Simulation summary

We ran HSE06 + SOC on conduction electrons in NbMg2LaN4 [Pmn2_1, orthorhombic] and found that its highest power factor over relaxation time (with a coefficient of at least 100 microvolt per K, 300 K) is 3.5 ×10¹⁰ W/(m K² s) and its highest power factor over relaxation time (with a coefficient of at least 100 microvolt per K, 600 K) is 9.4 ×10¹⁰ W/(m K² s).
We ran r²SCAN+U on BiCo2BP2O10 [P21/m] (at 600 K) and found that its cubic forces at classical thermal displacements percent of harmonic is 18, its four phonon percent of heat carrying phonons scattering is 12 and its tunnelling percent of conductivity is 29.
We ran HSE06 + SOC on p-type transport in Sn2CaO5 [Cmcm, orthorhombic] and found that its Seebeck coefficient at 600 K (doping 1e+18 per cm³) is 786 μV/K, its Seebeck coefficient at 600 K (doping 1e+19 per cm³) is 587 μV/K, its Seebeck coefficient at 600 K (doping 1e+20 per cm³) is 389 μV/K and its Seebeck coefficient at 600 K (doping 1e+21 per cm³) is 192 μV/K.
We ran r2SCAN meta-GGA on Al4SrS7 [Pmn2_1, orthorhombic] and found that its mean on site force constant (Sr) is 32 N/m, its mean on site force constant (Al) is 215 N/m and its mean on site force constant (S) is 154 N/m.
When CdMgTe2 [Amm2, orthorhombic] is calculated with HSE06 hybrid DFT, the electronic permittivity is 5.79, the refractive index is 2.41, the birefringence is 0.133, the reflectance below the gap is 0.170 and the electronic polarisability is 19.9 Å³ per formula unit.
When MgSrBaSbP [Cmc2_1, orthorhombic] (at 600 K) is calculated with r²SCAN+rVV10, the frequency below which heat is carried in 100 nm grains (50%) is 49 cm-1 and the frequency below which heat is carried in 100 nm grains (90%) is 160 cm-1.
When KHoMo2O8 [Pbcn] is calculated with r2SCAN meta-GGA, the rms displacement at 298 K (Mo, a) is 0.082 Å, the rms displacement at 298 K (Mo, b) is 0.093 Å, the rms displacement at 298 K (Mo, c) is 0.105 Å, the rms displacement at 298 K (O, a) is 0.114 Å, the rms displacement at 298 K (O, b) is 0.116 Å and the rms displacement at 298 K (O, c) is 0.118 Å.
We ran r2SCAN meta-GGA on La2ZnO4 [Pnma] (at 300 K) and found that its cubic forces at classical thermal displacements percent of harmonic is 17, its four phonon percent of heat carrying phonons scattering is 7 and its tunnelling percent of conductivity is 10.
We ran HSE06 hybrid DFT on Co-Cl boracite (Co3B7O13Cl) [R3c, rhombohedral] and found that its electronic permittivity is 3.14, its refractive index is 1.77, its birefringence is 0.036, its reflectance below the gap is 0.077 and its electronic polarisability is 22.0 Å³ per formula unit.
We ran r²SCAN+rVV10 and r²SCAN on BiMg2CaP [P3m1, trigonal] and found that its elastic constant (C11) is 93.7 GPa, its elastic constant (C12) is 35.2 GPa, its elastic constant (C13) is 25.8 GPa, its elastic constant (C33) is 84.7 GPa, its elastic constant (C44) is 38.4 GPa and its elastic constant (C14) is 0.8 GPa.
We ran r2SCAN meta-GGA on PdBaTeO6 [P312, trigonal] and found that its percent change of axes for 1 percent of volume (a) is 0.22 and its percent change of axes for 1 percent of volume (c) is 0.57.
When electrons in Na3AuO2 [P42/mnm] is calculated with r²SCAN + SOC, the highest power factor over relaxation time (300 K) is 8.6 ×10¹⁰ W/(m K² s), the highest power factor over relaxation time (600 K) is 21 ×10¹⁰ W/(m K² s) and the highest power factor over relaxation time (900 K) is 28 ×10¹⁰ W/(m K² s).